Simulation summary

GGA-PBEsol predicts that neutral In on the Hf site (14-fold site) in Hf6PtIn2 (space group P-62m) (27-atom supercell) has a N(E) within ~0.4 eV of E_F of 0.839 states/eV per atom.
r²SCAN predicts that a substitutional Pd impurity at the Cu site in MgHfCu4 (space group F-43m) (1 of 16 replaced) has a N(E) within ~0.4 eV of E_F of 0.438 states/eV per atom.
r²SCAN predicts that a neutral vacant Zr site in CaZr2Pd9 (space group P4/mmm) (24-atom supercell) has a N(E) within ~0.4 eV of E_F of 0.662 states/eV per atom.
HISS gives neutral Ti on the Ru site (next to 1 Nb and 7 Ti) in Ti5NbRu6 (space group Immm) (24-atom supercell) a N(E) within ~0.4 eV of E_F of 0.290 states/eV per atom.
SOGGA gives a neutral vacant Al site in Ti2Cu3Al (space group P63/mmc) (36-atom supercell) a N(E) within ~0.4 eV of E_F of 0.975 states/eV per atom, a spin polarization near E_F of 23.23 % and a maximum atom-resolved spin moment of 0.920 μB.
mBEEF gives the neutral C interstitial in WPtAl (space group I-4m2) (24-atom supercell) a N(E) within ~0.4 eV of E_F of 0.497 states/eV per atom.
PBEsol+SOC predicts that AlB2-type manganese diboride has a N(E) within ~0.4 eV of E_F of 0.267 states/eV per atom, a maximum atom-resolved spin moment of 2.386 μB and a largest single-atom μ_orb (magnitude) of 0.007 μB. Experimentally, MnB2 (P6/mmm) has an ordered moment of 2.6 μB (for Mn, 77 K).
r²SCAN gives a neutral vacant Ga site (4-fold site) in Ga2NAs (space group R3m) (28-atom supercell) (remark: doubtful) a N(E) within ~0.4 eV of E_F of 0.125 states/eV per atom.
GGA-PBEsol gives Au substituting for Sn in NiAs-type SnCu (space group P63/mmc) (1 in 16) a N(E) within ~0.4 eV of E_F of 0.321 states/eV per atom.
LDA predicts that a substitutional Sb impurity at the As site (site 1 of 2) in Sc8GeAs5 (space group I-4) (1 of 10 replaced) has a N(E) within ~0.4 eV of E_F of 0.874 states/eV per atom.
vdW-DF3-opt1 predicts that CaRhAl11 (space group P-1) has a N(E) within ~0.4 eV of E_F of 0.369 states/eV per atom.
r²SCAN+rVV10 predicts that N substituting for O in anti-CdI2-type Ti2O (space group P-3m1) (11.1% N) (remark: doubtful: the average over energy may be far from the value at the Fermi level itself, and can even change the other way) has a N(E) within ~0.4 eV of E_F of 0.359 states/eV per atom.
LDA gives a neutral P interstitial in Y2Ir5P2 (space group P4/mmm) (36-atom cell) a N(E) within ~0.4 eV of E_F of 0.304 states/eV per atom.
WC gives a substitutional Zr impurity at the Hf site in HfFe5 (space group F-43m) (1 of 4 replaced) a N(E) within ~0.4 eV of E_F of 0.984 states/eV per atom, a spin polarization near E_F of -26.19 %, a net μ_spin per cell of 39 μB and a maximum atom-resolved spin moment of 2.735 μB.
GGA-PBEsol predicts that a substitutional Sb impurity at the Sn site (5-fold site) in Sr2Rh4ZnSn3 (space group C222) (1 of 9 replaced) has a N(E) within ~0.4 eV of E_F of 0.487 states/eV per atom.
HSE gives a substitutional Hf impurity at the Sc site (8-fold site) in Sc5Si3 (space group P63/mcm) (1 of 30 replaced) a N(E) within ~0.4 eV of E_F of 0.439 states/eV per atom.
LDA gives neutral Rh on the Pd site in RhPd3 (space group Pm-3m) (32-atom supercell) a N(E) within ~0.4 eV of E_F of 1.699 states/eV per atom.
SOGGA gives Sc4Os7Ge6 (space group Im-3m) a N(E) within ~0.4 eV of E_F of 0.706 states/eV per atom.
GFN1-xTB (tight binding) predicts that a substitutional C impurity at the S site in 1T-niobium disulfide (C doping level: 5.56%) (remark: doubtful: it relaxed to a cell whose proportions differ from the given one's by over 8%) has a N(E) within ~0.4 eV of E_F of 0.860 states/eV per atom.
SOGGA11 gives BaCuSi (space group P213) a N(E) within ~0.4 eV of E_F of 0.549 states/eV per atom.
vdW-DF-cx predicts that TaS2 (space group R-3m) has a N(E) within ~0.4 eV of E_F of 0.474 states/eV per atom.
r²SCAN+SOC gives Nb2TiMoC4 (space group I-4m2) a N(E) within ~0.4 eV of E_F of 0.410 states/eV per atom.
GGA-PBEsol gives B2 nickel monoaluminide a N(E) within ~0.4 eV of E_F of 0.435 states/eV per atom.
GGA-PBEsol gives RuRh2Ga3 (space group P-3m1) a N(E) within ~0.4 eV of E_F of 0.249 states/eV per atom.
HSE03 gives a neutral H interstitial in WAl3 (space group C2/m) (32-atom cell) a N(E) within ~0.4 eV of E_F of 0.158 states/eV per atom.
GGA-PBEsol predicts that a neutral Zn-on-Mg antisite in MgZn4 (space group C2/m) (30-atom cell) has a N(E) within ~0.4 eV of E_F of 0.306 states/eV per atom.
GGA-PBEsol predicts that a neutral vacant Y site in YCuSi (space group P63/mmc) (24-atom supercell) has a N(E) within ~0.4 eV of E_F of 0.504 states/eV per atom.
r²SCAN+SOC predicts that Hf2InN (space group P63/mmc) has a N(E) within ~0.4 eV of E_F of 0.331 states/eV per atom.
HSE predicts that NdIrSi3 (space group I4mm) has a N(E) within ~0.4 eV of E_F of 0.234 states/eV per atom, a spin polarization near E_F of 0.82 % and a maximum atom-resolved spin moment of 3.026 μB.
r²SCAN predicts that Ta9Zn2Pd25 (space group Immm) (intermediate pair) has a N(E) within ~0.4 eV of E_F of 0.409 states/eV per atom and a pair binding energy (negative = bound) of 0.035 eV.
GGA-PBEsol gives neutral Mg on the Pt site in SrMgPt2Sn (space group I-4m2) (25-atom supercell) a N(E) within ~0.4 eV of E_F of 0.477 states/eV per atom.
r²SCAN+SOC predicts that a substitutional B impurity at the C site (site 5 of 6) in TiMo3Si2C6 (space group P3m1) (1 of 24 replaced) (remark: doubtful: the cells may differ in a second way, such as a distortion that only some of them made, so their differences needn't come from the stated change) has a N(E) within ~0.4 eV of E_F of 0.398 states/eV per atom.